Computed values

Calculations on AgGaTe2(110) surface (I-42d) (6.7 Å film) with GGA-PBEsol yield a valence band maximum below the vacuum level of 5.3 eV.
Calculations on HfSnS4(110) surface (Imma) (5.1 Å film) with vdW-DF yield a valence band maximum below the vacuum level of 5.9 eV.